Simulation summary

compound; symmetry; case; method; remark; vacuum work function [eV]
HfTaSi; -; (001) film, about 7 Å thick (on the ordered crystal's own axes); DFT (PBEsol); -; 3.4
Pd₃Ge(010) surface; Pnma; 11.6 Å film; SG4; -; 4.4
BaPd2Ge; P63/mmc; (11-20) surface, 10.9 Å film; r²SCAN+D3(BJ)+SOC; -; 3.2
CaCo2Si2; I4/mmm; (100) surface, 11.5 Å film; DFT-LDA; -; 4.3
Hf2Ni2Zn3; C2/m; (100) surface, 8.2 Å film; vdW-DF-C09; -; 3.4
Mg₂Rh; -; (110) surface slab, about 11 Å thick, with In for the outermost Mg; DFT-LDA; -; 4.7
SrNi4P2; P42/mnm; (001) surface, 5.2 Å film; HSE06 hybrid DFT; -; 3.3
V₃Ru(110) surface; Fm-3m; 6.3 Å film; r2SCAN meta-GGA; -; 4.8
Ni7Al; I4/mmm; (100) surface, 5.2 Å film; HSE06 hybrid DFT; doubtful: the cells may be in different spin or electronic states, so their differences needn't come from the stated change; 4.3
TiNb₂Ru₃(10-10) surface; P-3m1; 3.8 Å film; HSE06 hybrid DFT; -; 3.9
Hf₂ZrNbN₄(11-20) surface; R-3m; 4.7 Å film; DFT (PBEsol); -; 3.6
Zr₂GaC(11-20) surface; R3m; 8.2 Å film; DFT (PBEsol); -; 2.9
Mg₂CuAl(110) surface; P4mm; 8.5 Å film; HSE06 hybrid DFT; doubtful; 3.8
Mg3Sc3Pd2Au; -; (10-10) film, about 12 Å thick (on the ordered crystal's own axes); DFT (PBEsol); -; 3.5
Ni₃CuAl₂(101) surface; P4/mmm; 8.2 Å film; DFT-LDA; -; 4.1
BaYPd₂Ga₂(11-20) surface; P-3m1; 4.5 Å film; HISS; -; 3.4
Y6SiTe3S2; C2/m; (010) surface, 12.2 Å film; rev-vdW-DF2; -; 3.1
Sc₆BiSe₃(010) surface; P2₁/m; 7.7 Å film; HSE06 hybrid DFT; -; 3.4
Zr₅S₂(001) surface; C2/c; 6.4 Å film; HSE06 hybrid DFT; -; 3.5
La₆PS₅(010) surface; C2/m; 6.2 Å film; r²SCAN+SOC; -; 2.1
RuRhCo(110) surface; I4mm; 9.3 Å film; BEEF-vdW; doubtful; 5.1
LaRhNP(100) surface; P4/nmm; 5.8 Å film; DFT (PBEsol); -; 3.1
Pb₃SSeTe(100) surface; C2/m; 6.5 Å film; DFT (PBEsol); -; 4.3
Sc₂SeS(11-20) surface; R3m; 7.3 Å film; HSE06 hybrid DFT; -; 3.2